scalar-relativistic r2SCAN predicts that an isolated pair of neutral Ga and Pb atoms (lowest electronic state found, the interaction energy over the bare nuclei's repulsion) (remark: not checked against measurements; lacks spin-orbit coupling, which matters here) has a screening function Φ(R = 1.1 Å) of 0.00402, a screening function Φ(R = 1.2 Å) of 0.00276, a screening function Φ(R = 1.3 Å) of 0.00191, a screening function Φ(R = 1.4 Å) of 0.00131, a screening function Φ(R = 1.5 Å) of 0.000896 and a screening function Φ(R = 1.6 Å) of 0.000601.

scalar-relativistic r2SCAN predicts that an isolated neutral Tc–La atom pair (lowest electronic state found, the interaction energy over the bare nuclei's repulsion) (remark: not checked against measurements) has a screening function Φ(R = 0.35 Å) of 0.0890, a screening function Φ(R = 0.4 Å) of 0.0702, a screening function Φ(R = 0.45 Å) of 0.0569, a screening function Φ(R = 0.5 Å) of 0.0467, a screening function Φ(R = 0.6 Å) of 0.0316 and a screening function Φ(R = 0.7 Å) of 0.0212.

scalar-relativistic r2SCAN gives an isolated neutral B–Xe atom pair (lowest electronic state found, the interaction energy over the bare nuclei's repulsion) (remark: not checked against measurements) a screening function Φ(R = 1 Å) of 0.0173, a screening function Φ(R = 1.1 Å) of 0.0130, a screening function Φ(R = 1.2 Å) of 0.00961, a screening function Φ(R = 1.3 Å) of 0.00699, a screening function Φ(R = 1.4 Å) of 0.00505 and a screening function Φ(R = 1.5 Å) of 0.00364.

scalar-relativistic r2SCAN gives an isolated pair of neutral Rb and Ba atoms (lowest electronic state found, the interaction energy over the bare nuclei's repulsion) (remark: not checked against measurements) a screening function Φ(R = 0.8 Å) of 0.0164, a screening function Φ(R = 0.9 Å) of 0.0120, a screening function Φ(R = 1 Å) of 0.00901, a screening function Φ(R = 1.1 Å) of 0.00693, a screening function Φ(R = 1.2 Å) of 0.00537 and a screening function Φ(R = 1.3 Å) of 0.00415.

scalar-relativistic r2SCAN gives an isolated pair of neutral Fe and As atoms (lowest electronic state found, the interaction energy over the bare nuclei's repulsion) (remark: not checked against measurements) a screening function Φ(R = 1.2 Å) of 0.00366, a screening function Φ(R = 1.3 Å) of 0.00241, a screening function Φ(R = 1.4 Å) of 0.00150, a screening function Φ(R = 1.5 Å) of 0.000874, a screening function Φ(R = 1.6 Å) of 0.000439 and a screening function Φ(R = 1.8 Å) of -8.27e-05.

scalar-relativistic r2SCAN predicts that an isolated neutral Br–Zr atom pair (lowest electronic state found, the interaction energy over the bare nuclei's repulsion) (remark: not checked against measurements) has a screening function Φ(R = 0.7 Å) of 0.0235, a screening function Φ(R = 0.8 Å) of 0.0167 and a screening function Φ(R = 0.9 Å) of 0.0122.

scalar-relativistic r2SCAN gives an isolated neutral Cl–Ni atom pair (lowest electronic state found, the interaction energy over the bare nuclei's repulsion) (remark: not checked against measurements) a screening function Φ(R = 0.5 Å) of 0.0664, a screening function Φ(R = 0.6 Å) of 0.0446, a screening function Φ(R = 0.7 Å) of 0.0283, a screening function Φ(R = 0.8 Å) of 0.0182, a screening function Φ(R = 0.9 Å) of 0.0121 and a screening function Φ(R = 1 Å) of 0.00822.

scalar-relativistic r2SCAN predicts that an isolated neutral Na–Cl atom pair (lowest electronic state found, the interaction energy over the bare nuclei's repulsion) (remark: not checked against measurements) has a screening function Φ(R = 0.9 Å) of 0.0228, a screening function Φ(R = 1 Å) of 0.0172, a screening function Φ(R = 1.1 Å) of 0.0132, a screening function Φ(R = 1.2 Å) of 0.0101, a screening function Φ(R = 1.3 Å) of 0.00745 and a screening function Φ(R = 1.4 Å) of 0.00507.